a-GaZnO (Ga:Zn = 5:1), Ga atom (bonded to 4 O; 2.93 Å from the defect) at an O vacancy holding one H (charge +1; as H on metal; the missing O was bonded to 2 Ga and 1 Zn; nearest metals Ga at 1.8 Å, Ga at 2.2 Å, Zn at 2.4 Å, Ga at 2.9 Å and Ga at 3.1 Å); LAK on r2SCAN geometries (remark: such values missed their lab check; a learned potential made the glass); ⁷¹Ga quadrupolar coupling constant C_Q: 14.2 MHz
non-crystalline Ga2O3, Ga atom (bonded to 4 O; to 5 O without the defect; 3.89 Å from the defect) at an O vacancy holding one H (charge +1; as H on metal; the missing O was bonded to 3 Ga; nearest metals Ga at 1.9 Å, Ga at 2.2 Å, Ga at 2.2 Å, Ga at 3.2 Å and Ga at 3.4 Å); DFT (r2SCAN) (remark: such values missed their lab check; a learned potential made the glass); ⁷¹Ga quadrupolar coupling constant C_Q: 10.8 MHz; η (EFG): 0.83
a-InGaO (In:Ga = 1:2), Ga atom (bonded to 5 O at 1.85 to 2.05 Å), defect-free, quenched sample 3; DFT (r2SCAN) (remark: such values missed their lab check; a learned potential made the glass); ⁷¹Ga quadrupolar coupling constant C_Q: 25.9 MHz; η (EFG): 0.28
a-InGaO (In:Ga = 1:5), Ga atom (bonded to 4 O; to 5 O without the defect; 2.24 Å from the defect) at an O vacancy holding one H (charge -1; as H on metal; the missing O was bonded to 3 Ga; nearest metals Ga at 1.9 Å, Ga at 2.1 Å, Ga at 2.2 Å, Ga at 3.2 Å and Ga at 3.3 Å); HSE06 on r2SCAN geometries (remark: such values missed their lab check; a learned potential made the glass; metals trap two of the electrons, and in HSE06 such forms are almost never as stable as charge +1); ⁷¹Ga quadrupolar coupling constant C_Q: 22.1 MHz
In-Ga-Zn oxide (amorphous, 1:4:1 metal atomic ratio), Ga atom (bonded to 6 O; 3.98 Å from the defect) at an O vacancy (charge +2; the missing O was bonded to 3 Ga; nearest metals Ga at 2.4 Å, Ga at 2.8 Å, Ga at 2.9 Å, Ga at 3.2 Å and Ga at 3.3 Å); LAK on r2SCAN geometries (remark: such values missed their lab check; a learned potential made the glass; includes a lasting rearrangement of the glass); ⁷¹Ga quadrupolar coupling constant C_Q: -21.9 MHz
a-GaZnO (Ga:Zn = 1:1), Ga atom (bonded to 4 O; 3.82 Å from the defect) at an O vacancy holding one H (charge +1; as H on metal; the missing O was bonded to 2 Ga and 1 Zn; nearest metals Ga at 1.8 Å, Zn at 2.1 Å, Ga at 2.8 Å, Zn at 2.9 Å and Ga at 3.2 Å); DFT (r2SCAN) (remark: such values missed their lab check; a learned potential made the glass); ⁷¹Ga quadrupolar coupling constant C_Q: -13.1 MHz; η (EFG): 0.80
a-InGaO (In:Ga = 1:1), Ga atom (bonded to 4 O at 1.82 to 1.94 Å), defect-free, quenched sample 8; HSE06 on r2SCAN geometries (remark: such values missed their lab check; a learned potential made the glass); ⁷¹Ga quadrupolar coupling constant C_Q: -15.7 MHz
amorphous In-Ga oxide (In:Ga = 2:1), Ga atom (bonded to 4 O; 3.22 Å from the defect) at an O vacancy with one H 4.4 Å away (charge +1; as H on metal; the missing O was bonded to 1 In and 2 Ga; the metals nearest to the vacant site are Ga at 2.1 Å, Ga at 2.5 Å, In at 2.7 Å, In at 3.1 Å and Ga at 3.2 Å); DFT (r2SCAN) (remark: such values missed their lab check; a learned potential made the glass; the sign means little, as η is near 1); ⁷¹Ga quadrupolar coupling constant C_Q: 15.1 MHz; η (EFG): 0.99